Computed values

LuScN₂ (R3̄m, #166) by DFT (r2SCAN) -> formation energy from the elements -2.10 eV per atom
ReAl (P4/nmm, #129) by DFT-PBE -> formation energy from the elements -0.30 eV per atom
Hf3Os (Pm-3m) by DFT-PBE -> formation energy from the elements -0.01 eV per atom
Gd₂GeCl₂ (P3̄m1, #164) by r2SCAN+rVV10 -> formation energy from the elements -1.91 eV per atom
Li₃TaO₄ (P2/c, #13) by DFT (r2SCAN) -> formation energy from the elements -2.71 eV per atom
TiNF (R3̄m, #166) by r2SCAN+D4 -> formation energy from the elements -2.38 eV per atom
LaPtP (P6₃/mmc, #194) by r2SCAN+rVV10 -> formation energy from the elements -1.54 eV per atom
Sr3Cu2Au2 (Immm) by DFT-PBE -> formation energy from the elements -0.48 eV per atom